* ScRh<sub>3</sub>B (Pm-3m, cubic): time-dependent r²SCAN energy of the dominant peak in the electron energy-loss spectrum from time-dependent DFT 24.3 eV
* V<sub>5</sub>Al (P-3m1, trigonal): time-dependent LDA energy of the dominant peak in the electron energy-loss spectrum from time-dependent DFT 20.3 eV
* TaOs<sub>4</sub> (I4/m, tetragonal): time-dependent LDA energy of the dominant peak in the electron energy-loss spectrum from time-dependent DFT 28.6 eV
* Os2B3 (Cmcm): time-dependent LDA energy of the dominant peak in the electron energy-loss spectrum from time-dependent DFT 30.0 eV
* W4Os (I4/m): time-dependent LDA energy of the dominant peak in the electron energy-loss spectrum from time-dependent DFT 26.2 eV
* LiMg<sub>2</sub>AlS<sub>4</sub> (Cmmm, orthorhombic): time-dependent LDA energy of the dominant peak in the electron energy-loss spectrum from time-dependent DFT 18.1 eV
* actinium trihydride (P6<sub>3</sub>/m, hexagonal): time-dependent LDA energy of the dominant peak in the electron energy-loss spectrum from time-dependent DFT 13.0 eV
* Ba<sub>2</sub>MgCl<sub>6</sub> (C2/m, monoclinic): time-dependent LDA energy of the dominant peak in the electron energy-loss spectrum from time-dependent DFT 23.5 eV
* chromium phosphorus tetrasulfide (C2/m, monoclinic): time-dependent LDA energy of the dominant peak in the electron energy-loss spectrum from time-dependent DFT 21.1 eV
* LiBeP (P4/nmm): time-dependent LDA energy of the dominant peak in the electron energy-loss spectrum from time-dependent DFT 17.4 eV
* TcIr<sub>2</sub> (Cmcm, orthorhombic): time-dependent LDA energy of the dominant peak in the electron energy-loss spectrum from time-dependent DFT 31.6 eV
* CoSCl<sub>8</sub> (I2<sub>1</sub>2<sub>1</sub>2<sub>1</sub>, orthorhombic): time-dependent r²SCAN energy of the dominant peak in the electron energy-loss spectrum from time-dependent DFT 23.2 eV
* Ba<sub>4</sub>BiS<sub>5</sub> (I4/m, tetragonal): time-dependent LDA energy of the dominant peak in the electron energy-loss spectrum from time-dependent DFT 24.1 eV
* Re3AlSi3B2 (Amm2): time-dependent LDA energy of the dominant peak in the electron energy-loss spectrum from time-dependent DFT 23.2 eV
* MnIrS<sub>4</sub> (P2<sub>1</sub>/c, monoclinic): time-dependent LDA energy of the dominant peak in the electron energy-loss spectrum from time-dependent DFT 25.3 eV
* MoAl<sub>3</sub>B<sub>8</sub> (Fmmm, orthorhombic): time-dependent r²SCAN energy of the dominant peak in the electron energy-loss spectrum from time-dependent DFT 23.1 eV
* dilithium hexafluorozirconate (P-31m, trigonal): time-dependent LDA energy of the dominant peak in the electron energy-loss spectrum from time-dependent DFT 24.3 eV
* CsLiS (P4/nmm, tetragonal): time-dependent LDA energy of the dominant peak in the electron energy-loss spectrum from time-dependent DFT 20.8 eV
* Rb3AlCl6 (Fm-3m): time-dependent LDA energy of the dominant peak in the electron energy-loss spectrum from time-dependent DFT 23.4 eV
* TcRu<sub>2</sub> (P6<sub>3</sub>/mmc, hexagonal): time-dependent r²SCAN energy of the dominant peak in the electron energy-loss spectrum from time-dependent DFT 29.8 eV
* MoOsB<sub>4</sub> (P-6m2, hexagonal): time-dependent LDA energy of the dominant peak in the electron energy-loss spectrum from time-dependent DFT 26.6 eV
* Ba<sub>2</sub>EuS<sub>6</sub> (C2, monoclinic): time-dependent LDA energy of the dominant peak in the electron energy-loss spectrum from time-dependent DFT 22.8 eV
* C9H (C2/m): time-dependent r²SCAN energy of the dominant peak in the electron energy-loss spectrum from time-dependent DFT 26.3 eV
* boron(III) chloride (P6<sub>3</sub>/m, hexagonal): time-dependent LDA energy of the dominant peak in the electron energy-loss spectrum from time-dependent DFT 21.2 eV
* GdBiS<sub>3</sub> (R3c, rhombohedral): time-dependent LDA energy of the dominant peak in the electron energy-loss spectrum from time-dependent DFT 17.1 eV
* Re<sub>3</sub>BeAlSi<sub>4</sub> (C2, monoclinic): time-dependent LDA energy of the dominant peak in the electron energy-loss spectrum from time-dependent DFT 22.5 eV
* Be<sub>2</sub>B<sub>2</sub>C (R-3m, rhombohedral): time-dependent LDA energy of the dominant peak in the electron energy-loss spectrum from time-dependent DFT 24.4 eV
* NpHfN2 (R-3m): time-dependent LDA energy of the dominant peak in the electron energy-loss spectrum from time-dependent DFT 21.4 eV
* cubic molybdenum monocarbide (Fm-3m, cubic): time-dependent LDA energy of the dominant peak in the electron energy-loss spectrum from time-dependent DFT 27.1 eV
* MoTc<sub>3</sub>Al<sub>2</sub>B<sub>4</sub> (Amm2, orthorhombic): time-dependent LDA energy of the dominant peak in the electron energy-loss spectrum from time-dependent DFT 24.4 eV
* NbOsB (P-62m, hexagonal): time-dependent LDA energy of the dominant peak in the electron energy-loss spectrum from time-dependent DFT 25.5 eV
* MgZn2-type ZrRu<sub>2</sub>: time-dependent LDA energy of the dominant peak in the electron energy-loss spectrum from time-dependent DFT 22.8 eV